{"compound": "Mg2In2La2PtLi", "space_group": "P1", "method": "DFT-PBEsol", "remark": "doubtful: the cell and its end members may not have kept one structure", "ΔH_mix relative to Mg4La2PtLi (Amm2) and In4La2PtLi (Amm2) [meV/atom]": -46.80}